DFT results

crystal	space group	theory	band gap with spin-orbit coupling in r2SCAN [eV]
Na2Cr2O7 (sodium dichromate(VI))	C2/m	r2SCAN with spin-orbit coupling	2.75
Rb2BiInBr6	I4/m	r2SCAN with spin-orbit coupling	0.23
Ca2NbN3	Cmc21	r2SCAN with spin-orbit coupling	1.36
KAlTe2	I-42d	r2SCAN with spin-orbit coupling	2.68
Cs4HgS2	P3m1	r2SCAN with spin-orbit coupling	1.37
CsTlBr2	Amm2	r2SCAN with spin-orbit coupling	2.39
Ra3SnS4	R3m	r2SCAN with spin-orbit coupling	1.99
Tl3InCl4	R-3m	r2SCAN with spin-orbit coupling	1.54
CsBrO3	R3m	r2SCAN with spin-orbit coupling	4.37
PbBrCl	Pnma	r2SCAN with spin-orbit coupling	3.20
KSn2H	P3m1	r2SCAN with spin-orbit coupling	0.58
LuHS	P63/mmc	r2SCAN with spin-orbit coupling	2.23